First-principles data

[GGA-PBEsol] monoclinic KAg2SbSe3S [Cm, No. 8]: mean distance from the Ag site to its 4 nearest neighbours = 2.630 Å
[GGA-PBEsol] monoclinic CsAgPdO2 [C2/m, No. 12]: mean distance from the Ag site to its 4 nearest neighbours = 2.658 Å
[HSE] Sr2ThAg2S5 [C2/m]: mean distance from the Ag site to its 4 nearest neighbours = 2.602 Å
[r²SCAN] monoclinic KAgZn3O4 [Cm, No. 8]: mean distance from the Ag site to its 4 nearest neighbours = 2.386 Å